Calculated properties

| Crystal | Space group | System | Functional | Remark | Result |
|---|---|---|---|---|---|
| Bi13Te12Se4Cl8 | R-3m, rhombohedral | - | rev-vdW-DF2 | - | average volume per atom 33 Å³/atom |
| K2CaMg5Sn4Sb6O30 | P3 | - | HSE06 | - | theoretical band gap 4.4 eV |
| bismuth rhodium oxide BiRhO | P4/nmm, tetragonal | - | r2SCAN+rVV10 | - | net spin moment 0.0 Bohr magnetons per atom |
| SrTh2SiBi2 | P-3m1, trigonal | - | r2SCAN+rVV10 | - | formation energy from the elements -0.9 eV/atom |
| MgEu4C3P2 | Pnma, orthorhombic | - | r²SCAN | - | average volume per atom 20 Å³/atom |
| InSb4Te7 | P-3m1 | - | r2SCAN+rVV10 | - | surface energy γ of the lowest-energy face in its most stable termination 0.15 J m⁻²; WF of the most easily formed facet in its most stable termination 4.66 eV |
| Zr3InC2Bi | P21/m, monoclinic | - | r²SCAN | - | average volume per atom 19 Å³/atom |
| samarium silver telluride SmAgTe2 | P3m1, trigonal | neutral Te vacancy | r2SCAN+rVV10 | 4f moments left out | vacancy-induced Δμ_tot 0.00 μB |
| molybdenum indium phosphide MoIn26P27 | F-43m, cubic | (110) face | r2SCAN+rVV10 | - | valence band maximum below the vacuum level 4.4 eV |
| lutetium bismuth indium sulfide Lu2Bi2In2S9 | P21/m, monoclinic | - | r2SCAN+rVV10 | - | average volume per atom 24 Å³/atom |
| AlAuPtHf2N | P3m1, trigonal | - | r²SCAN | - | formation energy from the elements -0.9 eV/atom |
| hafnium palladium antimonide Hf3PdSb7 | P21/m, monoclinic | - | r²SCAN | - | bulk modulus K 96 GPa |
| yttrium silver sulfide YAgS2 | R-3m, rhombohedral | - | r²SCAN | - | net spin moment 0.0 Bohr magnetons per atom |
| lanthanum aluminum rhodium oxide La2AlRhO6 | P21/c, monoclinic | - | r²SCAN | - | ρ 7.15 g/cm^3; E_coh per atom 6.38 eV/atom |
| W2CoSn intermetallic | I4/mmm, tetragonal | (001) face | r²SCAN | - | WF 4.9 eV |
| PdAg2 intermetallic | C2/m, monoclinic | - | r²SCAN | - | ρ 10.89 g/cm^3; decomposition energy (negative if stable) 7 meV per atom; E_coh per atom 3.35 eV/atom; electronic DOS g(E_F) 0.29 per eV per atom |
| sodium strontium thorium fluoride Na3Sr2Th3F18 | I-43m, cubic | (110) face | r²SCAN | may be polar | surface formation energy 0.6 J m⁻² |
| AgFe(CO3)(SeO3) | R3 | - | r2SCAN+U | - | ρ 4.89 g/cm^3; decomposition energy (negative if stable) 43 meV per atom |
| Sc3Hf2Sn3 intermetallic | Pnma, orthorhombic | (011) face | r²SCAN | - | adsorption energy of the undissociated CH4 molecule with the r²SCAN meta-GGA -0.27 eV |
| AgPd14CsBS2 | P3, trigonal | (0001) face | RPBE | - | H adsorption energy (RPBE) -0.02 eV |
| ThY2SiON4 | Cmc21, orthorhombic | (131) face | r²SCAN | - | surface formation energy 1.2 J m⁻² |
| Mo2O3 (molybdenum(III) oxide) | Ia-3, cubic | (111) face, on: cation | r2SCAN+U | - | CO adsorption energy at a metal or metalloid cation site -1.06 eV |
| Ni3SiBi2 | P63/mmc, hexagonal | - | r²SCAN | - | average volume per atom 18 Å³/atom |
| Ir2(SO4)3 (iridium(III) sulfate) | P21/c, monoclinic | - | HSE06 | - | theoretical lowest direct bandgap 3.80 eV; theoretical E_gap with SO coupling 3.73 eV; ρ 5.48 g/cm^3; decomposition energy (negative if stable) 12 meV per atom |
| Ca3C18F2 | P3m1, trigonal | - | r2SCAN+rVV10 | - | average volume per atom 10 Å³/atom |
| Hf11Mn2Os8Ir3 intermetallic | P-3m1, trigonal | O in an interstitial position | r²SCAN | - | E_bind (single O interstitial) 2.99 eV; change in cell volume induced by one extra oxygen atom 6.8 Å^3; change in total magnetic moment of the cell on adding one O atom 0.06 μB |
| Sc2Se3 (scandium(III) selenide) | R-3m, rhombohedral | - | r2SCAN+D4 | - | average volume per atom 24 Å³/atom |
| platinum thorium oxide Pt2ThO4 | I41/a, tetragonal | - | a fit to the RPA's screening (on r2SCAN's bands) | - | inverse screening length 1.45 Å⁻¹ |
| Mg2HfSn2Se8 | P212121 | - | r2SCAN+rVV10 | - | bulk modulus K 47 GPa |
| In2SeS2 | R3m, rhombohedral | - | r2SCAN+rVV10 | - | bulk modulus K 37 GPa |
| actinium oxide AcO | P-3m1, trigonal | (10-13) face | r2SCAN+rVV10 | - | WF 2.6 eV |
| Pt3Cd7 intermetallic | Imm2, orthorhombic | - | r²SCAN | - | theoretical band gap 0.0 eV |